Calculated properties

Cr₂GaGe (space group P-4m2)
functional: DFT (r2SCAN)
magnetic moment: 0.60 μB per atom

Na3Cd4VS8 (space group P-4)
functional: r2SCAN+rVV10
magnetic moment: 0.00 μB per atom

α-Si3N4 (space group P31c)
functional: DFT (r2SCAN)
magnetic moment: 0.00 μB per atom

AlTiNS2 (space group Pmmn)
functional: r2SCAN+rVV10
magnetic moment: 0.00 μB per atom

MgCu₂Ag (space group P3m1)
functional: DFT (r2SCAN)
magnetic moment: 0.00 μB per atom

NaSrTiRuO₆ (space group F-43m)
functional: DFT (r2SCAN)
magnetic moment: 0.00 μB per atom

Sn₂NbTe₆ (space group P2)
functional: r2SCAN+rVV10
magnetic moment: 0.00 μB per atom

La₂HfO₄ (space group C2/m)
functional: DFT (r2SCAN)
magnetic moment: 0.00 μB per atom

ZnWSiN₄ (space group Pc)
functional: DFT (r2SCAN)
magnetic moment: 0.00 μB per atom

Ni₃IrO₆ (space group R3)
functional: DFT (r2SCAN)
magnetic moment: 0.30 μB per atom

Li₁₄MgNi₃N₆ (space group P31m)
functional: DFT (r2SCAN)
remark: the magnetic order is undecided
magnetic moment: 0.09 μB per atom

CrHfNSe₂ (space group P2₁/m)
functional: r2SCAN+rVV10
remark: the magnetic order is undecided
magnetic moment: 0.60 μB per atom

Bi₄Se₅ (space group P2₁/m)
functional: DFT (r2SCAN)
magnetic moment: 0.00 μB per atom

RuWO₆ (space group P-1)
functional: r2SCAN+rVV10
remark: the magnetic order is undecided
magnetic moment: 0.00 μB per atom

Hf₂Mo (space group C2/m)
functional: DFT (r2SCAN)
magnetic moment: 0.00 μB per atom

ZnCrF₄ (space group P-1)
functional: r2SCAN+U
magnetic moment: 0.00 μB per atom

VSn4 (space group Cmmm)
functional: DFT (r2SCAN)
magnetic moment: 0.00 μB per atom

K₂ReCl₂F₄ (space group P2₁/m)
functional: DFT (r2SCAN)
remark: the magnetic order is undecided
magnetic moment: 0.00 μB per atom

Ca₂MgO₃ (space group Imm2)
functional: DFT (r2SCAN)
magnetic moment: 0.00 μB per atom

Co6PdPt (space group Fm-3m)
functional: DFT-PBEsol
magnetic moment: 1.38 μB per atom

Ag₂InSbO₆ (space group Cccm)
functional: r2SCAN+rVV10
remark: the magnetic order is undecided
magnetic moment: 0.00 μB per atom

Ca₃Sb (space group Pm-3m)
functional: DFT (r2SCAN)
magnetic moment: 0.00 μB per atom

Li₂FeIn₂O₅ (space group Cm)
functional: r2SCAN+U
remark: the magnetic order is undecided
magnetic moment: 0.00 μB per atom

molybdenum(V) oxide (space group C2/c)
functional: PBE0
magnetic moment: 0.00 μB per atom